According to the study of adsorption in HSE06+D4 (starting from r2SCAN's structures), the (001) surface plane of tetragonal Zr$_{2}$Si$_{2}$AsTe in P4mm, #99 has an energy change on hydrogen adsorption using the HSE06 hybrid functional with Grimme's D4 dispersion of -0.56 eV.
According to the study of adsorption in HSE06+D4 (starting from r2SCAN's structures), the (001) surface plane of tetragonal Ni$_{2}$Sn$_{5}$ in P4/nmm, #129 has an energy change on hydrogen adsorption using the HSE06 hybrid functional with Grimme's D4 dispersion of 0.45 eV.